When the reaction O-H* + MoCl5 → O-MoCl4* + HCl at a full inhibitor layer of isopropanol (bound by iPrOH + OH* → C3H7O* + H2O; 3.6 per nm²), less one molecule per cell, on amorphous Al2O3 with 7.2 OH per nm² (1.11 nm² cell, gas at 10 Pa) is calculated with transition-state theory on rev-vdW-DF2//r2SCAN+rVV10 (remark: not checked against measurements; one patch of a glass that a learned potential made; the slab has a lower form; with estimated vibrations), the log10 of the net turnover frequency in s⁻¹ at 250 °C, neglecting competing reactions is -2.3, the log10 of the net turnover frequency in s⁻¹ at 400 °C, neglecting competing reactions is -2.3 and the log10 of the net turnover frequency in s⁻¹ at 550 °C, neglecting competing reactions is -2.3.

When gaseous NCl2⁻ (triplet, in loosely held pieces, anion of: nitrogen dichloride) is calculated with ωB97X-D3(BJ), the d_min(N–Cl) is 1.594 Å and the Cl–N–Cl interatomic angle is 0 °.

We ran r2SCAN+rVV10 on a ferroelectric Pca2_1 Hf0.5Zr0.5O2(001) film sandwiched between O-terminated RuO2(100) electrodes under short-circuit conditions (8 cation planes thick, ordered alloy, rutile RuO2 strained to fit the film, abrupt single-domain model, polarization counted from cubic fluorite, polarized from bottom to top, with one O vacancy in the outermost layer at the bottom interface, one per 79 Å², neutral cell, planes counted from the interface that the polarization points away from) (remark: not checked against measurements; the film became distorted at an interface) and found that its PDOS of cation plane 1 at the Fermi level is 0.037 per eV per cation, its PDOS of cation plane 2 at the Fermi level is 0.0018 per eV per cation, its PDOS of cation plane 3 at the Fermi level is 0.00022 per eV per cation, its PDOS of cation plane 4 at the Fermi level is 1.6e-05 per eV per cation, its PDOS of cation plane 5 at the Fermi level is 1.4e-05 per eV per cation and its PDOS of cation plane 6 at the Fermi level is 0.00016 per eV per cation.

When Al(CH3CH(CH2)CH3)2F on the Al termination of Al3Ti(110) is calculated with detailed balance with unit sticking on r2SCAN+rVV10//rev-vdW-DF2 (remark: the same calculation in rev-vdW-DF2 missed its lab check on binding energies; some starts fell apart, so it may be short-lived), the lg(k_des/s⁻¹) at T = 200 °C is 0.3, the lg(k_des/s⁻¹) at T = 300 °C is 3.5 and the lg(k_des/s⁻¹) at T = 400 °C is 5.8.

When OsNb2B2 (P4/mnc) (structure optimized with r2SCAN) is calculated with HSE06 + Boltzmann transport with a constant mean free path (remark: the same calculation in r2SCAN missed its lab check), the ordinary Hall coefficient for B ∥ a and ω_cτ ≪ 1 at 295 K (R_H < 0 for electrons) is 5.26 ×10⁻¹⁰ m³/C, the ordinary Hall resistivity per unit field ρ_H/B at 295 K for weak B along c (negative for electron-like conduction) is -5.57 ×10⁻¹⁰ m³/C and the direction-averaged ordinary low-field Hall coefficient R_H at 295 K (negative for electrons) is 1.65 ×10⁻¹⁰ m³/C.

When CH3C adsorbed on TiN(100) exposing both N and Ti atoms is calculated with rev-vdW-DF2 (remark: this method missed its lab check), the formation energy with CH4(g) and H2(g) as reference states is 2.95 eV.

When a Zn atom (bonded to 4 O; 2.76 Å from the defect) at interstitial H (charge -1; as H on metal; nearest metals In at 1.8 Å, Zn at 1.9 Å, In at 2.7 Å, Zn at 2.8 Å and Zn at 3.6 Å) in amorphous mixed oxide of indium, gallium and zinc in the atomic proportions 5:1:3 is calculated with r²SCAN (remark: not checked against measurements; a learned potential made the glass; usually not the lowest form at this charge; without the cell's charged background, about 0.2 eV higher per unit of positive charge; with the core hole its sign may differ), the initial-state zinc 1s core-electron binding energy minus its mean value in the film without defects is -0.13 eV and the initial-state chemical shift of the Zn 1s XPS binding energy from the same atom's defect-free value is -0.11 eV.

When NH2 neutral loss (SbBr2(NH2)⁻ → SbBr2⁻, gas phase) is calculated with ωB97M-V//ωB97X-D3(BJ) (remark: not checked against measurements; a ground state's spin is unsure), the ΔE of dissociation at 0 K is 2.64 eV.

When Ga12PdLu4 (Im-3m) (structure optimized with r2SCAN) is calculated with r²SCAN, the ρ₀λ product (constant mean free path approximation) is 28.7 ×10⁻¹⁶ Ω m².

We ran one-shot HSE06 on r2SCAN+rVV10 orbitals and geometries on brookite TiO2(210) (Pbca, free-standing slab, 6 cation layers) (indices defined for lattice constants 9.2, 5.4, 5.1 Å, nothing adsorbed) (remark: not checked against measurements; these methods wrongly put other TiO2 phases below rutile) and found that its energy above the bulk P42/mnm rutile phase is 106.7 meV per cation and its relative energy of the corresponding bulk phase (bulk rutile, P42/mnm, taken as zero) is -42.7 meV per cation.

We ran HSE on S migration by the interstitial mechanism in HfO2 (Pca21) (path: the lowest for long-range travel along one line, charge -2) (remark: a rival form or path lies close; not checked against measurements) and found that its minimum eigenvalue of ΔP_ij = P_ij(saddle) − ⟨P_ij(ground state)⟩, averaged over orientations, P being the elastic dipole tensor (positive for expansion) is -10.8 eV, its second-largest eigenvalue of the migration dipole tensor P_sad − ⟨P_gs⟩, ground state averaged over its orientations, positive sign for dilation is 0.6 eV and its ΔP_max, largest principal elastic dipole of the transition state after subtracting the orientation-averaged ground-state dipole (positive for dilatation of the crystal) is 7.9 eV.

When the reaction Si-H + H2O → Si-OH + H2 of one molecule with one Si-H bond in amorphous hydrogenated silicon carbide (a-SiC:H) containing 42 at.% hydrogen (Si40C44H60 model) (scissile bond 1.49 Å, one site picked for a low-lying TS, Si reaction center bound to H (1.49 Å), C (1.85 Å), C (1.93 Å) and C (1.97 Å), departing H bound to 1 Si) is calculated with PBE0-D3(BJ) on r2SCAN+rVV10 geometries (remark: barely checked against measurements; the glass is a bond-switching model; probably about 0.2 eV too low, to judge by coupled cluster on molecules), the ΔE‡ (relative to the separated gas molecule and glass) is 1.29 eV and the transition-state energy above the molecule's lowest state beside the bond is 1.50 eV.